hybrid DFT (HSE06) run on KCaNiCl6 (C2, #5) finished: largest magnitude of the magnetisation integrated over one Ni-centred atomic sphere = 1.04 μ_B
hybrid DFT (HSE06) run on CuIrAsO6 (P-31c, #163) finished: largest magnitude of the magnetisation integrated over one Cu-centred atomic sphere = 0.84 μ_B, largest magnitude of the magnetisation integrated over one Ir-centred atomic sphere = 0.83 μ_B, largest magnitude of the magnetisation integrated over one O-centred atomic sphere = 0.19 μ_B